Calculated properties

1. orthorhombic BaSn2O3 (Imma): HLE16 mh* (harmonic average over directions) 0.747 mₑ
2. rhombohedral MgGa2TiO6 (R3): BEEF-vdW ΔEf -2.4 eV atom⁻¹
3. rhombohedral LaHfN2 (R-3m): LDA average DOS within approximately ±0.2 eV of the Fermi level 0.262 states/eV per atom, average Fermi velocity 7.238 10⁵ m/s
4. tetragonal Cu2HgSiSe4 (I-42m): PET-OMat-S (machine-learned potential) mean atomic volume 23 A^3/atom
5. monoclinic KInSTe (Cc): BEEF-vdW mean atomic volume 36 A^3/atom
6. PdTe5 (P2/m), +3.6% shear strain between [100] and [010]: BEEF-vdW average DOS within approximately ±0.2 eV of the Fermi level 0.430 states/eV per atom, energy difference ΔE with respect to the unstrained lattice 2.124 meV/atom, stress in shear 0.656 GPa
7. trigonal AlBP2 (P3m1), 2.5 GPa: LC-ωPBE mean atomic volume 15 A^3/atom
8. CrB-type NbB: PBEsol bulk resistivity at room temperature 9 μΩ·cm; vs experiment: resistivity 64.5 μΩ cm (rhombic)
9. rhombohedral Rb2K2BeAs2 (R-3m): TM effective mass of electrons 0.27 mₑ
10. cubic MnAl12 (Im-3): PBEsol average DOS within approximately ±0.4 eV of the Fermi level 0.296 states/eV per atom
11. Sr2PtCu3 (R-3m): MACE-MPA-0 (machine-learned potential) ΔEf -0.3 eV atom⁻¹
12. tetragonal SrRu2P2 (I4/mmm): PET-OMAD-S (machine-learned potential) VRH shear modulus G 56.63 GPa, Young's modulus E in the Hill approximation 139.8 GPa, C11 239.2 GPa, C12 88.97 GPa, C13 48.52 GPa, C33 78.13 GPa
13. monoclinic CaFeO2 (C2/m): PBEsol+SOC average DOS within approximately ±0.4 eV of the Fermi level 0.438 states/eV per atom, maximum local spin moment 2.865 Bohr magnetons, largest absolute orbital contribution to an atom's magnetic moment 0.083 Bohr magnetons
14. Au3TaSe4 (P-43m): LDA mean atomic volume 26 A^3/atom
15. LaLuNiCu (Amm2): r2SCAN bulk resistivity at room temperature 47 μΩ·cm
16. IrCu3 (Pm-3m): r2SCAN mean atomic volume 12 A^3/atom